Calculated properties

formula & symmetry & case & theory & remark & result \\
\hline
gas-phase reaction Al(CH3CH(CH2)CH3)Br2 → Al(CH3)Br2 + CH3CHCH2 & - & - & ωB97M-V//PBE0-D3(BJ) in PySCF & this method missed its lab check on main-group barriers & activation enthalpy of an individual reaction step at 298 K 147.9 kJ/mol \\
AP-stacked bilayer PtS$_2$ along the sliding path from AbC AcB to AbC BaC & - & under -2% biaxial strain, stacking listed bottom to top, anions in uppercase & HSE06-D3(BJ) on r²SCAN+rVV10 geometries & not checked against measurements & change in the vacuum-to-vacuum electric potential difference, top minus bottom -166.8 mV; switchable 2D sheet polarization (half the size of the change in dipole per area normal to the plane) 0.739 pC/m \\
amorphous SiO2 with 4.1 OH per nm² & - & surface O atom (bonded to H and Si, and to Al of the adsorbate; donating an H bond to O; 0.1 Å below the adsorbate-free surface's top heavy atom) beside intact adsorbed AlHMe2, coverage 0.69 per nm² & r²SCAN+rVV10 & one small patch, and a learned potential made the glass; the surface is metastable, as it has a lower form; at best metastable, as a reacted form is lower & d(O–H) 1.01 Å; d(O–Si) 1.64 Å; length of the O-Al bond to the adsorbed species 1.97 Å; H···A contact length of the donated hydrogen bond (A = O) 1.52 Å \\
non-crystalline In–Ga–Zn oxide with [In]:[Ga]:[Zn] = 1:3:2 & - & O atom (bonded to 2 Ga and 1 Zn; to 3 Ga and 1 Zn without the defect; 2.90 Å from the defect) at interstitial H (charge -1; as a hydroxyl; nearest metals Zn at 2.2 Å, Ga at 2.5 Å, Ga at 2.7 Å, In at 2.8 Å and Ga at 3.0 Å) & LAK on r²SCAN geometries & such values missed their lab check; a learned potential made the glass; it may ionize in a larger cell; metals trap two of the electrons, and in HSE06 such forms are almost never as stable as charge +1; includes a lasting rearrangement of the glass; the sign means little, as η is near 1 & electric quadrupole coupling constant C_Q of the O-17 nucleus 3.91 MHz \\
the gas-phase dissociation (CF3)2CHOH → CF3CHCF3 + OH & - & parent molecule: hexafluoroisopropanol & PBE0-D3(BJ)//ωB97X-D3(BJ) & not checked against measurements & D_0 3.91 eV \\
O vacancy near the amorphous Al$_2$O$_3$/amorphous InGa$_3$Zn$_2$O$_8$ interface & - & 5.1 Å into the amorphous Al2O3 from interface 2, total charge +2, reaction: H in the O vacancy + H on a nearby anion → the vacancy + H2 & r²SCAN + transition-state theory with a kT/h prefactor & one path at one site in one model; the reactants have a lower arrangement; not checked against measurements & log₁₀ of the forward reaction rate (s⁻¹) including zero-point energy at 125 °C 6.0; log₁₀ of the forward reaction rate (s⁻¹) including zero-point energy at 400 °C 9.1 \\
amorphous Al2O3 with 7.2 OH per nm² & - & dicarbonyl(methylcyclopentadienyl)(nitrosyl)molybdenum adsorbed on a full inhibitor layer of acetic acid (bound by AcOH + OH* → C2H3O2* + H2O; 5.4 per nm²), less one molecule per cell,, 1.11 nm² cell, gas at 10 Pa & transition-state theory on rev-vdW-DF2//r²SCAN+rVV10 & not checked against measurements; one patch of a glass that a learned potential made; the reference layer relaxed to a lower form; the slab has a lower form; with estimated vibrations & log10 θ$_{eq}$ of the intact molecule at 250 °C, neglecting reactions -7.4 \\
ZrO2 & P42/nmc & interstitial Zn & hybrid DFT (HSE06) & - & nearest-neighbour Zn–O distance, charge state +2 1.98 Å; nearest-neighbour Zn–O distance, charge state 0 1.97 Å \\
wurtzite zinc oxide & - & vanadium at the Zn position & DD-RSH-CAM & a further charge may be stable; this method missed its lab check & highest stable defect charge state 3 e; lowest stable charge state q 0.00 e \\
pair of neutral I and Ir atoms in vacuum & - & pair potential normalized to the Coulomb repulsion of the bare nuclei, lowest electronic state obtained & scalar-relativistic r²SCAN & not checked against measurements; lacks spin-orbit coupling, which matters here & Coulomb screening factor for atoms 1.2 Å apart 0.00276; Coulomb screening factor for atoms 1.3 Å apart 0.00191; Coulomb screening factor for atoms 1.4 Å apart 0.00130; Coulomb screening factor for atoms 1.5 Å apart 0.000859; Coulomb screening factor for atoms 1.6 Å apart 0.000549; Coulomb screening factor for atoms 1.8 Å apart 0.000175 \\
NiSi(010) (clean surface, Pnma indexing, b = shortest axis) & - & C atom (bonded to 3 H and C) of intact adsorbed Pt(MeCp)Me3, surface coverage 0.89 nm⁻² & r²SCAN on r²SCAN+rVV10 geometries & the thin slab distorts; the surface is metastable, as it has a lower form; partly dissociated, with a bond stretched by over 18%; at best metastable, as a reacted form is lower; a charge-transfer final state, so the main line may lie higher & Bader charge of C with the core hole (hole charge included) -1.14 e; number of electrons gained by the adsorbate on core-hole formation from Bader analysis, which overestimates the charge transfer 0.51 \\
4H-silicon carbide & - & C$_{i}$–H$_{i}$ center, 4H polytype, charge 0, spin 1/2, about Cs symmetry, nucleus: Si with 4 C at 1.77 to 1.89 Å, 1.77 Å from the atom with the most spin & DD-PBE0 on HSE06 geometries & - & spin-up minus spin-down electron count in the atom's Voronoi cell 0.010 electrons \\
Al(NH$_2$) → Al + NH$_2$ (gas phase) & - & - & PBE0-D3(BJ)//ωB97X-D3(BJ) & not checked against measurements & D_0 4.21 eV \\
InGaZnO$_4$ (amorphous) & - & O atom (bonded to 1 In, 1 Ga and 1 Zn at 1.83 to 2.18 Å), quenched, defect-free, sample ID 1 & r²SCAN with semicore states & such values missed their lab check; a learned potential made the glass & electric quadrupole coupling constant C_Q of the O-17 nucleus 2.79 MHz \\
abstraction SiHF$_3$(g) + H(g) → SiF$_3$(g) + H$_2$(g) & - & - & PBE0-D3(BJ)//ωB97X-D3(BJ) & - & ΔH$_{rxn}$ at 298 K -16.3 kJ/mol \\
clean TiN(100) slab & - & surface Ti atom (bonded to 5 N, and to N of the adsorbate; 0.2 Å above the adsorbate-free surface's top heavy atom) beside intact adsorbed NH2, surface coverage 0.86 nm⁻² & r²SCAN ΔSCF on r²SCAN+rVV10 geometries & its lab check passed, but had no case like this; its calibration, in a metal, may not carry over & binding energy of the Ti 2p3/2 photoemission line (zero at the Fermi level, calibrated using one measured line) 455.38 eV \\
CCH2OH adsorbed on Co(0001) & - & - & optB88-vdW//rev-vdW-DF2 & the same calculation in rev-vdW-DF2 missed its lab check & formation energy (gas-phase references: CH$_4$, H$_2$O, H$_2$) 2.23 eV \\
amorphous In-Ga-Zn oxide (In:Ga:Zn = 4:2:3) & - & O atom (bonded to 3 In and 1 Zn; 2.51 Å from the defect) at interstitial H (charge -1; as H on metal; nearest metals Zn at 1.6 Å, In at 2.1 Å, In at 2.9 Å, In at 3.0 Å and In at 3.1 Å) & DFT (r2SCAN) & such values missed their lab check; a learned potential made the glass; usually not the lowest form at this charge & electric quadrupole coupling constant C_Q of the O-17 nucleus -3.62 MHz; EFG asymmetry parameter η 0.54 \\
Al(111) slab, initially bare, with Br surface coverage of 7.3 atoms per square nanometre & - & removal of one surface atom as AlBr2(g), A = 0.83 nm² per surface cell & r²SCAN+rVV10 & not checked against measurements; a rebuilt layer, which a real surface needn't reach; an upper bound & ΔE$_{removal}$ at the most favorable site found, with any ligands drawn from the surface 2.28 eV \\
non-crystalline In–Ga–Zn oxide with [In]:[Ga]:[Zn] = 1:1:2 & - & In atom (neighbours O at 2.05, 2.09, 2.14 and 2.21 Å; nearest metal In at 3.06 Å; 2.27 Å from the defect) at an O vacancy (charge +1; the missing O was bonded to 2 In and 2 Zn; nearest metals Zn at 2.0 Å, In at 2.1 Å, In at 2.3 Å, Zn at 2.5 Å and In at 3.2 Å) & HSE06 on r²SCAN geometries & not checked against measurements; a learned potential made the glass; this method's Ga and In couplings were 30 to 70% too small in two measured radicals; the isotropic part lacks core polarization; this form is never the stable one in HSE06 & Fermi contact term for ¹¹⁵In 764 MHz; principal ¹¹⁵In hyperfine coupling constant of least magnitude 744 MHz; principal value of A(¹¹⁵In) with the second-largest magnitude 750 MHz; ¹¹⁵In hyperfine coupling tensor principal component (largest in magnitude) 799 MHz \\
amorphous ternary oxide containing gallium and zinc in a mole ratio of 2 to 1 & - & Ga atom (bonded to 4 O; 3.27 Å from the defect) at an O vacancy (charge +2; the missing O was bonded to 3 Ga; nearest metals Ga at 2.2 Å, Ga at 2.2 Å, Ga at 2.8 Å, Ga at 3.3 Å and Zn at 3.4 Å) & DFT (r2SCAN) & such values missed their lab check; a learned potential made the glass; includes a lasting rearrangement of the glass & quadrupole interaction constant C_Q of the ⁷¹Ga nucleus 19.1 MHz; EFG asymmetry parameter η 0.66 \\
atomic S on the Mo(110) surface & - & 1.8 S atoms/nm², most stable site & BEEF-vdW on rescaled rev-vdW-DF2 geometries & the same calculation in rev-vdW-DF2 missed its lab check on pure metals & binding energy of S on the surface with respect to gaseous H$_2$S − H$_2$ (negative when exothermic) -2.92 eV \\
SiCl$_2$ adsorbate on the clean (111) surface of iridium & - & adsorbed as the whole molecule, 0.98 per square nanometre & rev-vdW-DF2 & at best metastable, as a reacted form is lower in r2SCAN+rVV10 & shortest Si(adsorbate)-Ir(surface) bond length 2.32 Å \\
diamond cubic silicon & Fd-3m, #227 & Os$_{i}$, charge +1, spin 1/2, about D2d symmetry, nucleus: Si with 4 Si at 2.33 to 2.36 Å, 4.79 Å from the atom with the most spin, mean of 4 alike & r²SCAN on HSE06 geometries & sensitive to the k-mesh; the isotropic part lacks core polarization & ²⁹Si isotropic hf coupling (A$_{xx}$ + A$_{yy}$ + A$_{zz}$)/3 4.50 MHz; silicon-29 dipolar hyperfine coupling constant (A∥ − A$_{iso}$)/2 0.40 MHz \\
the gas-phase reaction Al(C2H5)Cl2 → Al(C2H5)Cl + Cl & - & - & ωB97M(2)//PBE0-D3(BJ) & not checked against measurements & enthalpy of reaction at 298 K 496.2 kJ/mol \\
interstitial O in amorphous In-Ga-Zn oxide (In:Ga:Zn = 2:1:3) & - & at a site where it rests at charge 0 as a peroxide ion, with O bonded to Zn at 1.95 Å, Zn at 1.97 Å, Zn at 2.43 Å, and O bonded to Zn at 1.95 Å, In at 2.22 Å, Fermi level at the conduction band minimum, against ½O2 & HISS & a learned potential made the glass; not checked against measurements, and a related check on crystals missed; a single hole may be bound too weakly; one site in one model; a lower form of another sort isn't counted & ΔE$_f$ (charge -1) 0.78 eV \\
clean tungsten (110) surface & - & ordered monolayer of the alcohol C4H10O (R-OH → RO* + ½ H2, R = butyl), 3.54 molecules/nm², 1 per cell & optB88-vdW on rev-vdW-DF2 geometries & not checked against measurements; noisy by about 0.05 eV & work function of the bare surface 5.06 eV \\
HCOOH_ads on ruthenium (0001) & - & - & rev-vdW-DF2 & this method missed its lab check on binding energies & ΔG$_{ads}$ (harmonic approximation, 200 °C, 10 Pa) 0.37 eV; ΔG$_{ads}$ (harmonic approximation, 300 °C, 10 Pa) 0.61 eV; ΔG$_{ads}$ (harmonic approximation, 400 °C, 10 Pa) 0.85 eV \\
gas-phase ion-pair formation e⁻ + IrMe(CO)2 → Ir(CO)2⁻ + CH3⁺ + e⁻ & - & - & r²SCAN-D4//ωB97X-D3(BJ) & not checked against measurements & thermochemical threshold at 0 K 10.27 eV \\
a-TiO$_2$ (4.1 OH/nm²) & - & reaction AcOH → OAc* + H* (by O-H scission; AcOH = acetic acid), slab cell with a surface area of 1.46 nm² & ωB97M-V//r²SCAN+rVV10 & not checked against measurements; one patch of a glass that a learned potential made & ΔE$_{rxn}$ (separated reactants → adsorbed products) -1.23 eV \\
non-crystalline In–Ga–Zn oxide with [In]:[Ga]:[Zn] = 1:2:1 & - & Ga atom (bonded to 4 O; 3.49 Å from the defect) at an O vacancy (charge +2; the missing O was bonded to 1 In and 2 Ga; nearest metals In at 1.8 Å, Ga at 1.9 Å, Ga at 2.2 Å, Ga at 3.5 Å and Zn at 3.7 Å) & HSE06 on r²SCAN geometries & such values missed their lab check; a learned potential made the glass; includes a lasting rearrangement of the glass & quadrupole interaction constant C_Q of the ⁷¹Ga nucleus -22.1 MHz \\
Bi adatom on a freestanding 1T-phase ZrSe$_2$ monolayer & - & - & rev-vdW-DF2 & such values missed their lab check & (2+/+) defect level above the top of the valence band -0.29 eV; (2+/+) defect level below the bottom of the conduction band 0.75 eV; vacuum-referenced (+2/+1) charge transition level -6.06 eV \\